DFT results

YHg (space group Pm-3m, #221) / DFT-PBE / bulk modulus B 66 GPa
AlB$_2$P$_2$As (space group I-4m2, #119) / DFT-PBE / bulk modulus B 115 GPa
In$_3$PAs$_2$ (space group Imm2, #44) / DFT-PBEsol / bulk modulus B 59 GPa
Li$_6$CoAs$_2$ (space group P-62m, #189) / PET-OMat-S (machine-learned potential) / bulk modulus B 40 GPa
ordered InP$_{0.25}$As$_{0.75}$ (space group Amm2, #38) / SevenNet-0 (machine-learned potential) / bulk modulus B 45 GPa
Ti$_2$Cr$_2$AlN$_3$ (space group P6$_3$mc, #186) / MACE-MPA-0 (machine-learned potential) / bulk modulus B 191 GPa
NaLiAl$_2$Se$_4$ (space group P4/mmm, #123), on the lattice of NaLiSc2Se4 / DFT-PBE / bulk modulus B 39 GPa
MgZn2S2Te (space group Imm2) / DFT-PBE / bulk modulus B 54 GPa